With r2SCAN, we obtain for GdMo₂Al₄ (I4/mmm) a mean atoms-in-molecules (AIM) charge on Gd of 1.33 e, a mean atoms-in-molecules (AIM) charge on Mo of -0.83 e and a mean atoms-in-molecules (AIM) charge on Al of 0.08 e.
Calculations on SiOCl₂ (P-1) with r²SCAN+rVV10 yield an atomic volume of 22 Å³ per atom.